Simulation summary

INTh [P4/nmm] by rVV10 (remark: without LO-TO splitting) => ω_max(Γ) 541 cm⁻¹
Cu3NaO2 [P-3m1] by PBEsol (remark: without LO-TO splitting) => ω_max(Γ) 625 cm⁻¹